Formula	Symmetry	System	Functional	Remark	Result
intermetallic ScZr9In2	No. 123	Zr_{In}^0 center, 24-atom simulation cell	HSE06	-	density of states within about 0.4 eV of the Fermi level 0.927 states/eV per atom
InCr4NiSe8	F-43m	neutral Se vacancy (next to 3 Cr and 1 Ni), 28-atom cell	PBEsol	doubtful	density of states within about 0.4 eV of the Fermi level 0.379 states/eV per atom; spin polarisation near the Fermi level 65.01 %; net spin moment of the cell 23.7 μB; largest spin moment on one atom 3.088 μB